Calculated properties

InCa3O4 [Pm-3m, #221] (wavelength: 633, thickness: 10) was studied in PBEsol, where its minimum plasma energy over polarizations equals 3.22 eV, its principal plasma energy ratio ħω_p,mid/ħω_p,max equals 1, its width of the transparency window above the lowest plasmon equals 1.12 eV, its R at 633 nm equals 6 %, its LSPR quality factor −ε′/ε″ (λ = 633 nm) equals 0.00 and its lightness in CIE L*a*b* colour space equals 38.
TaW2O7F2 [C2] was studied in r2SCAN, where its minimum plasma energy over polarizations equals 3.23 eV, its principal plasma energy ratio ħω_p,mid/ħω_p,max equals 1, its solar absorption efficiency of a flat surface equals 61 %, its visible light transmission (VLT) at 200 nm film thickness equals 39 %, its LSPR quality factor −ε′/ε″ (λ = 555 nm) equals 0.00 and its R at 555 nm equals 6 %.
Within r2SCAN+rVV10, La4Mg2P3S2 [P-3m1] is found to have a minimum plasma energy over polarizations of 1.15 eV, a principal plasma energy ratio ħω_p,mid/ħω_p,max of 1, a solar absorption efficiency of a flat surface of 56 %, a visible light transmission (VLT) at 200 nm film thickness of 7 %, a LSPR quality factor −ε′/ε″ (λ = 555 nm) of 0.00 and a R at 555 nm of 19 %.
Within r2SCAN, CuPrCsTe3 [Cmcm, #63] is found to have a minimum plasma energy over polarizations of 0.91 eV, a principal plasma energy ratio ħω_p,mid/ħω_p,max of 0.68, a solar absorption efficiency of a flat surface of 72 %, a LSPR quality factor −ε′/ε″ (λ = 1550 nm) of 1.23, a R at 1550 nm of 61 % and a polarization contrast in reflectance at 1550 nm of 60 points.